Q: What does r2SCAN give for a substitutional Ti impurity at the Al site (Ti_Al) (next to 1 As and 3 Sb) in ordered AlP0.25As0.25Sb0.5 (No. 156) (1-in-36 replacement) (remark: doubtful: the run may have ended in a false, metastable or unconverged electronic or spin state)?
A: The calculated maximum bandgap in the neighbourhood of the Fermi energy is 0.426 eV and the calculated HOMO-LUMO gap is 0.000 eV.